{"compound": "CH3NCH adsorbed on Al/Cu-terminated θ-CuAl2(101)", "method": "RPBE//rev-vdW-DF2", "remark": "the same calculation in rev-vdW-DF2 missed its lab check", "formation energy relative to CH₄(g), NH₃(g) and H₂(g) [eV]": 3.03}
{"compound": "interstitial oxygen near the 4H-SiC(112̄0)/SiO₂ interface", "system": "7.4 Å into the 4H-SiC from interface 2, bonded to 1 C + 1 Si at charge 0, bonded to 4 Si at charge -2, Fermi level at the VBM of 4H-SiC, against O2 molecules", "method": "DFT-r2SCAN", "remark": "one site in one model; not checked against measurements", "ΔEf, charge state 0 [eV]": 0.96, "ΔEf, charge state -1 [eV]": 3.98, "ΔEf, charge state -2 [eV]": 5.25}
{"compound": "C adatom on Ir(211) precovered with 3.7 CHC per nm²", "system": "1.09 nm² cell", "method": "optB88-vdW//rev-vdW-DF2", "remark": "the same calculation in rev-vdW-DF2 missed its lab check on clean surfaces; the search may have missed a lower arrangement of the layer", "formation energy referenced to gas-phase CH₄ and H₂ [eV]": 1.79, "change in adsorbate binding energy from the clean surface (positive = weakened, negative = strengthened) [eV]": 0.47}
{"compound": "Zr(CH3)Cp2 adsorbed on Al-terminated D023-ZrAl3(110)", "method": "RPBE//rev-vdW-DF2", "remark": "the same calculation in rev-vdW-DF2 missed its lab check", "formation energy (reference species: Zr(s), CH₄(g), H₂(g)) [eV]": 11.79}
{"compound": "atomic H adsorbed on Co/Si-terminated CoSi(100) precovered with 0.6 iPr-dad per nm²", "system": "1.56 nm² cell, iPr-dad: 1,4-diisopropyl-1,4-diazabutadiene", "method": "RPBE//rev-vdW-DF2", "remark": "the same calculation in rev-vdW-DF2 missed its lab check on clean surfaces", "formation energy relative to H₂(g) [eV]": -0.14}
{"compound": "near-interfacial In_i defect in an a-HfO₂/a-InGaZn₄O₇ stack", "system": "6.0 Å into the amorphous HfO2 from interface 1, bonded to 6 O at charge +3, bonded to 1 Hf + 3 O at charge +1, Fermi level at the VBM of amorphous InGaZn4O7, against tetragonal In", "method": "DFT-r2SCAN", "remark": "one site in one model; not checked against measurements", "ΔEf, charge state +3 [eV]": -5.44, "ΔEf, charge state +1 [eV]": 0.15}
{"compound": "CH₃CH(CH₃)NCHCNC(CH₃)CH₃(ads) on CoSi₂(110) with Co/Si termination", "method": "RPBE//rev-vdW-DF2", "remark": "the same calculation in rev-vdW-DF2 missed its lab check", "formation energy relative to CH₄(g), NH₃(g) and H₂(g) [eV]": 9.86}
{"compound": "SiHCl₂ adsorbate on Ni/Si-terminated NiSi(111) with a preadsorbed iPr-dad density of 0.6 nm⁻²", "system": "1.54 nm² cell, iPr-dad: 1,4-diisopropyl-1,4-diazabutadiene", "method": "r2SCAN+rVV10//rev-vdW-DF2", "remark": "the same calculation in rev-vdW-DF2 missed its lab check on clean surfaces", "formation energy relative to HCl(g), SiH₄(g) and H₂(g) [eV]": -2.97}
{"compound": "interstitial O near the interface of Hf0.5Zr0.5O2/SiO2 on Si(001)", "system": "0.7 Å into the amorphous SiO2 from interface 2, the first interface of SiO2 with Hf0.5Zr0.5O2, bonded to 1 Hf + 2 Zr at charge 0, bonded to 1 Hf + 2 Si at charge -2, Fermi level at the VBM of Si, against O2 molecules", "method": "DFT-HSE06", "remark": "one site in one model; its depth differs with its charge; not checked against measurements", "ΔEf, charge state -1 [eV]": 1.53, "ΔEf, charge state -2 [eV]": -1.28}
{"compound": "near-interface oxygen vacancy in the a-Al₂O₃/SnO(001) stack", "system": "2.8 Å into the SnO from interface 2, at a site bonded to 4 Sn, Fermi level at the VBM of SnO, against O2 molecules", "method": "HISS", "remark": "one site in one model; not checked against measurements", "ΔEf, charge state +1 [eV]": 4.30, "ΔEf, charge state 0 [eV]": 4.32}
{"compound": "NH₂ on (CH₃)₃CN/Mo(321) at a precoverage of 3.0 (CH₃)₃CN/nm²", "system": "1.67 nm² cell", "method": "rev-vdW-DF2", "remark": "this method missed its lab check on clean surfaces; the layer has a lower arrangement that the search missed; the search may have missed a lower arrangement of the layer", "formation energy referenced to gas-phase NH₃ and H₂ [eV]": -1.52}
{"compound": "Pt(cyclo[CCHCHCHCH])/Pt(111)", "method": "r2SCAN+rVV10//rev-vdW-DF2", "remark": "the same calculation in rev-vdW-DF2 missed its lab check; an adsorbate's ring lies on the surface, and has nearly left its metal", "formation energy (reference species: Pt(s), CH₄(g), H₂(g)) [eV]": 6.12}
{"compound": "H_i at the Si₃N₄/GaN interface for both polarities of GaN", "system": "3.7 Å into the GaN from interface 1, the Ga face, (0001), of GaN against Si3N4, bonded to 1 N at charge +1, bonded to 2 Ga at charge -1, Fermi level at the VBM of GaN, against H2 molecules", "method": "DFT-r2SCAN", "remark": "one site in one model; its depth differs with its charge; not checked against measurements", "ΔEf, charge state -1 [eV]": 4.26}
{"compound": "CH2OH adsorbed on Ru(0001) precovered with 1.9 (MeCp) per nm²", "system": "1.59 nm² cell", "method": "r2SCAN+rVV10//rev-vdW-DF2", "remark": "the same calculation in rev-vdW-DF2 missed its lab check on clean surfaces", "formation energy relative to CH₄(g), H₂O(g) and H₂(g) [eV]": 0.87}
{"compound": "molecular O₂ at an interstitial site in a-In-Ga-O (In:Ga atomic ratio 1:5)", "system": "at a site beside a void where it rests at charge 0 as a triplet O2 molecule, with O bonded to no metal, and O bonded to no metal, Fermi level at the conduction band minimum, against O2 gas", "method": "DFT-r2SCAN", "remark": "a learned potential made the glass; not checked against measurements, and a related check on crystals missed; without dispersion; one site in one model", "ΔEf (charge -1) [eV]": -0.36, "ΔEf (charge -2) [eV]": -0.87}
{"compound": "CH₂CH₂OH(ads) on Rh(111) (1.9 CH3C5H4/nm² preadsorbed)", "system": "1.57 nm² cell", "method": "optB88-vdW//rev-vdW-DF2", "remark": "the same calculation in rev-vdW-DF2 missed its lab check on clean surfaces", "formation energy relative to CH₄(g), H₂O(g) and H₂(g) [eV]": 1.44}
{"compound": "CH₃N adsorbed on the (010) surface of ScSi with mixed Sc/Si termination (lattice parameters c < a < b)", "method": "RPBE//rev-vdW-DF2", "remark": "the same calculation in rev-vdW-DF2 missed its lab check", "formation energy relative to CH₄(g), NH₃(g) and H₂(g) [eV]": 1.30}
{"compound": "Ge vacancy near the SiO₂/Si₀.₅Ge₀.₅(001) interface (Si₀.₅Ge₀.₅ strained to Si)", "system": "2.1 Å into the Si0.5Ge0.5 from interface 1, at a site bonded to 2 Ge + 2 Si, Fermi level at the VBM of Si0.5Ge0.5, against Ge", "method": "DFT-HSE06", "remark": "one site in one model; the defect moves or rebonds away from this site; the carrier is trapped on other atoms nearby; its rebonding leaves an atom further out short of a bond; not checked against measurements", "ΔEf, charge state -1 [eV]": 2.06}
{"compound": "interstitial K near the interface of Si4O5N2 on Si(001)", "system": "0.3 Å into the Si from interface 2, bonded to 1 H + 2 N + 6 O at charge +1, bonded to 1 H + 2 N + 2 O + 2 Si at charge -1, Fermi level at the VBM of Si, against bcc K", "method": "HISS", "remark": "one site in one model; its depth differs with its charge; a hybrid's energy for a metal is a doubtful reference; not checked against measurements", "ΔEf, charge state +1 [eV]": -0.18}
{"compound": "H interstitial in an amorphous Sn-Zn mixed oxide (Sn:Zn = 1:2 by moles of metal)", "system": "mean over sites, Fermi level at the conduction band minimum, against ½H2", "method": "HISS", "remark": "a learned potential made the glass; not checked against measurements; some of its traps are shallow in r2SCAN, and may ionise in a larger cell", "ΔEf (charge -1) [eV]": 0.03, "defect formation energy for q = -1, with only the hydride counted at q = -1 [eV]": 0.64}
{"compound": "Zn-on-Si substitutional defect near the amorphous SiO₂/amorphous InGaZnO₄ heterointerface", "system": "5.7 Å into the amorphous SiO2 from interface 2, at a site bonded to 4 O, Fermi level at the VBM of amorphous InGaZnO4, against hcp Zn and Si", "method": "DFT-r2SCAN", "remark": "one site in one model; includes a wider rearrangement of the stack; not checked against measurements", "ΔEf, charge state -2 [eV]": 11.12}
{"compound": "N on O's site near the interface of amorphous HfO2 on amorphous In3GaZn2O8", "system": "2.6 Å into the amorphous In3GaZn2O8 from interface 1, at a site bonded to 3 In + 1 Zn, Fermi level at the VBM of amorphous In3GaZn2O8, against N2 molecules and O2 molecules", "method": "HISS", "remark": "one site in one model; not checked against measurements", "ΔEf, charge state 0 [eV]": 5.24, "ΔEf, charge state -1 [eV]": 7.08}
{"compound": "C2 adsorbed on Al/Co-terminated CoAl(110) precovered with 6.6 AlCl per nm²", "system": "0.91 nm² cell", "method": "RPBE//rev-vdW-DF2", "remark": "the same calculation in rev-vdW-DF2 missed its lab check on clean surfaces", "formation energy referenced to gas-phase CH₄ and H₂ [eV]": 4.42}
{"compound": "CHCHCHCHC/C54-TiSi₂(131) (Si/Ti-terminated, axis convention a < b < c)", "method": "rev-vdW-DF2", "remark": "this method missed its lab check", "formation energy referenced to gas-phase CH₄ and H₂ [eV]": 4.67}
{"compound": "near-interfacial O_i defect in a SiO₂/Si₃N₄ stack", "system": "1.5 Å into the amorphous Si3N4 from interface 2, bonded to 3 Si at charge +2, bonded to 2 Si at charge -2, Fermi level at the VBM of amorphous Si3N4, against O2 molecules", "method": "HISS", "remark": "one site in one model; includes a wider rearrangement of the stack; the defect moves or rebonds away from this site; not checked against measurements", "ΔEf, charge state +2 [eV]": -1.18, "ΔEf, charge state +1 [eV]": -1.03}
{"compound": "CH₃C(CH₂)CH₂(ads) on RuAl(110) with Al/Ru termination", "method": "RPBE//rev-vdW-DF2", "remark": "the same calculation in rev-vdW-DF2 missed its lab check", "formation energy referenced to gas-phase CH₄ and H₂ [eV]": 3.68}
{"compound": "O vacancy near the amorphous SiO₂/β-Ga₂O₃(010) interface", "system": "0.8 Å into the β-Ga2O3 from interface 1, at a site bonded to 2 Ga + 1 Si, Fermi level at the VBM of β-Ga2O3, against O2 molecules", "method": "HISS", "remark": "one site in one model; includes a wider rearrangement of the stack; not checked against measurements", "ΔEf, charge state +2 [eV]": -1.76}
{"compound": "H interstitial in an amorphous In-Sn mixed oxide (In:Sn = 1:1 by moles of metal)", "system": "mean over sites, Fermi level at the conduction band minimum, against ½H2", "method": "DD-PBE0", "remark": "a learned potential made the glass; not checked against measurements; some of its traps are shallow in r2SCAN, and may ionise in a larger cell", "ΔEf (charge -1) [eV]": 0.27}
{"compound": "interstitial Si near the interface of HfO2/SiO2 on Si(001)", "system": "1.3 Å into the amorphous HfO2 from interface 2, the first interface of SiO2 with HfO2, bonded to 1 Hf + 3 O at charge +2, bonded to 3 O + 1 Si at charge 0, Fermi level at the VBM of Si, against Si", "method": "DFT-HSE06", "remark": "one site in one model; includes a wider rearrangement of the stack; its depth differs with its charge; not checked against measurements", "ΔEf, charge state +2 [eV]": 0.56, "ΔEf, charge state +1 [eV]": 1.55}
{"compound": "oxygen interstitial defect in amorphous In-Ga-Zn oxide of metal composition In:Ga:Zn = 10:1:1", "system": "mean over sites, Fermi level at the conduction band minimum, against ½O2", "method": "HSE06 (relaxed in HSE06)", "remark": "a learned potential made the glass; not checked against measurements, and a related check on crystals missed", "ΔEf (charge -2) [eV]": -0.35}
{"compound": "atomic H adsorbed on Si-terminated tetragonal WSi2(112) precovered with 6.4 I per nm²", "system": "1.24 nm² cell", "method": "r2SCAN+rVV10//rev-vdW-DF2", "remark": "the same calculation in rev-vdW-DF2 missed its lab check on clean surfaces; the surface itself rearranges", "formation energy relative to H₂(g) [eV]": -0.31, "change in adsorbate binding energy from the clean surface (positive = weakened, negative = strengthened) [eV]": 0.38}
{"compound": "interstitial O in amorphous In-Ga-Zn oxide (In:Ga:Zn = 2:3:1)", "system": "at a site where it rests at charge 0 as a peroxide ion, with O bonded to Ga at 1.97 Å, In at 2.33 Å, In at 2.57 Å, and O bonded to In at 2.28 Å, In at 2.43 Å, Fermi level at the conduction band minimum, against ½O2", "method": "HSE06 (relaxed in HSE06)", "remark": "a learned potential made the glass; not checked against measurements, and a related check on crystals missed; one site in one model", "ΔEf (charge 0) [eV]": 0.91, "ΔEf (charge -1) [eV]": 0.00, "ΔEf (charge -2) [eV]": -1.55}